Computed values

Task: estimate the ωB97M-V/SMD//B3LYP-D4 with no outer waters result for aqueous [Sn(C2H4NO2)(OH)(H2O)] (distorted seesaw, singlet, ligand bound by 1 amine N and 1 carboxyl O; ligand, in any protonation state: glycinate).
Answer: Wiberg bond order from Sn to the ligand's carboxyl O 0.37, Wiberg bond order from Sn to the ligand's amine N 0.40, Wiberg bond order from Sn to hydroxide 0.64 and Wiberg bond order from Sn to water 0.14